DFT results

| formula | space group | measured | theory | result |
|---|---|---|---|---|
| Eu2Ta5O9 | P4/mmm | - | r2SCAN meta-GGA | density ρ 10.94 g cm⁻³; cohesive energy 7.13 eV per atom; density of states at the Fermi level 0.14 per eV per atom |
| FeGeO3 | P-1 | - | r2SCAN meta-GGA | density ρ 5.86 g cm⁻³; energy relative to competing phases 72 meV/atom; cohesive energy 5.02 eV per atom |
| Cs2AgI | Fm-3m | - | r2SCAN+rVV10 | density ρ 4.66 g cm⁻³; energy relative to competing phases 95 meV/atom; cohesive energy 2.35 eV per atom |
| GdBrF | R3m | - | r2SCAN+rVV10 | density ρ 6.44 g cm⁻³; cohesive energy 4.96 eV per atom |
| K2TeO3 | P63 | - | DFT (PBE) | density ρ 3.31 g cm⁻³; energy relative to competing phases 23 meV/atom; cohesive energy 3.73 eV per atom |
| CoPtF6 | R-3 | density = 6.09 g/cm³ (LiSbF6 type, powder) | r2SCAN+U | density ρ 6.20 g cm⁻³; energy relative to competing phases -88 meV/atom |
| Hf6PtAs2 | P-6 | - | r2SCAN meta-GGA | density ρ 13.45 g cm⁻³; energy relative to competing phases 43 meV/atom; cohesive energy 6.35 eV per atom; density of states at the Fermi level 0.58 per eV per atom |
| Sr4HfN4 | P-1 | - | DFT (PBE) | density ρ 5.44 g cm⁻³; energy relative to competing phases -49 meV/atom; cohesive energy 4.72 eV per atom |